## wurtzite GaN (space group P63mc), B on Ga's site next to Li on Ga's site, charge -2, atom: N with 1 B at 1.55 Å, 2 Ga at 1.93 Å and 1 Li at 2.14 Å, 1.5 Å from the defect
r²SCAN results
net Bader charge on N in the ground state: -1.83 e
change in N Bader charge relative to the perfect crystal: -0.22 e

## wurtzite aluminum nitride (space group P6_3mc), pair made of a Hf-on-Al substitution and a N interstitial (Hf_Al–N_i), charge state -2
r²SCAN results
atoms-in-molecules (AIM) charge of one nitrogen atom 1.1 Å from the defect's center: -2.25 e
average net Bader charge of 2 nitrogen atoms at a distance of 1.9 Å from the defect centre: -2.16 e
average net Bader charge of 2 aluminum atoms at a distance of 2.2 Å from the defect centre: 2.42 e
average net Bader charge of 2 aluminum atoms at a distance of 2.3 Å from the defect centre: 2.42 e
atoms-in-molecules (AIM) charge of one nitrogen atom 2.6 Å from the defect's center: -2.37 e
average net Bader charge of 2 nitrogen atoms at a distance of 2.9 Å from the defect centre: -2.24 e